{"formula": "ordered K0.6Na0.4I", "sg": "Immm", "case": "(010) slab, thickness t = 6.8 Å", "xc": "SevenNet-l3i5 (machine-learned potential)", "surface energy per unit area [J/m^2]": 0.05}
{"formula": "YTaGe", "sg": "P4/nmm", "case": "(100) surface, 4.0 Å film", "xc": "SevenNet-0 (machine-learned potential)", "surface energy per unit area [J/m^2]": 1.44}
{"formula": "ordered AlP0.8Sb0.2", "sg": "I-4", "case": "(100) slab, thickness t = 13.3 Å", "xc": "HSE06", "theoretical E_g (direct) [eV]": 1.661}
{"formula": "InGeTe3", "sg": "R-3", "case": "nanosheet, 2L", "xc": "TM", "valence band maximum below the vacuum level [eV]": 5.31}